1. bare TiN(100) surface, C atom (bonded to 2 H and 2 C; one of 2 alike) of intact adsorbed BuSH, surface coverage 0.86 nm⁻²: r2SCAN ΔSCF on r2SCAN+rVV10 geometries (remark: not checked against measurements; the hole is probably overscreened in this small cell) core-level C 1s binding-energy shift (relative to C bonded to 2 H and 2 C in gaseous BuSH, the lower in binding energy of 2 such, after adding the adsorbate-free surface's work function) -1.40 eV, initial-state part of the C 1s shift (relative to C bonded to 2 H and 2 C in gaseous BuSH, the lower in binding energy of 2 such, after adding the adsorbate-free surface's work function) 0.34 eV, final-state (screening) part of the C 1s shift (relative to C bonded to 2 H and 2 C in gaseous BuSH, the lower in binding energy of 2 such, after adding the adsorbate-free surface's work function) -1.74 eV